First-principles data

Ga2TeSe [R3m] by MACE-MPA-0+D3(BJ) (machine-learned potential) -> bulk modulus B 32 GPa
AlCu [Pm-3m], +0.8% biaxial strain parallel to (001) by BEEF-vdW (remark: doubtful: the k-mesh, or the interpolation on it, may be too coarse) -> lowest optical-branch frequency at the BZ center (negative for an imaginary mode) 246.7 cm-1
Ca4P2ClBr [P2/m] by DFT (PBEsol) -> harmonic average of the effective mass of holes over crystal directions 0.685 m₀, modulus of rigidity (Hill average) 23.39 GPa, VRH Young's modulus 58.33 GPa, Hill-averaged Poisson ratio 0.247, speed of sound (longitudinal, polycrystalline) 5.021 km s⁻¹
ZnMg4Se5 [R3m] by hybrid DFT (HSE06) -> theoretical minimum direct band gap 3.016 eV
TiMoZn4 [P4/mmm] by MACE-MPA-0 (machine-learned potential) (remark: doubtful: it relaxed to a cell whose proportions differ from the given one's by over 8%) -> bulk modulus B 129 GPa
InGa2BAs4 [R3m], -2.4% biaxial strain in the (0001) plane by DFT (r2SCAN) -> density of states within about 0.2 eV of the Fermi energy 0.028 states/eV per atom, energy relative to the unstrained structure 12.85 meV per atom, average of the two in-plane principal stresses (tension taken as positive) -4.078 GPa
Ba3CaTe4 [Cmmm], +2% biaxial strain in the (001) plane by DFT (PBEsol) -> lowest optical-branch frequency at the BZ center (negative for an imaginary mode) 41.69 cm-1, one-third of the trace of the high-frequency dielectric tensor 6.367, long-wavelength refractive index n∞ averaged over polarisation directions 2.523
VCo [Pm-3m] by PBEsol+SOC -> net magnetization 0.9 μ_B/atom
WCa3O6 [P2_1/c], +2.4% (100) biaxial strain, out-of-plane dimension fixed by DFT (PBEsol) -> lowest optical-branch frequency at the BZ center (negative for an imaginary mode) 58.20 cm-1
Al2Cd3ZnSr2Si2 [C2] by DFT (PBEsol) -> ΔEf -0.3 eV/atom
AgScSe2 [P-3m1], pressure: 3 GPa by PBE0 -> theoretical minimum direct band gap 2.509 eV
Mn2W [Fd-3m] by optB86b-vdW -> ΔEf -0.1 eV/atom
GaIn2Ir3Hf3Mg3 [Imm2] by DFT (r2SCAN) (remark: doubtful) -> conduction-band effective mass 1.06 m₀
Hg2Li2RbCsTe4 [Cmm2] by DFT (r2SCAN) (remark: doubtful) -> conduction-band effective mass 0.41 m₀
VCsI6 [C2/m] by N12-SX -> largest single-site spin moment (m_max) 1.513 Bohr magnetons
GaLaOSe2 [Pbcm] by DFT (r2SCAN) -> crystallographic density Dx 6.221 g/cm³, mean nearest-neighbour distance 2.218 angstrom, length of lattice vector a 6.041 angstrom, b lattice parameter 11.90 angstrom, cell length c 5.684 angstrom, avg. NN distance (Se) 2.363 angstrom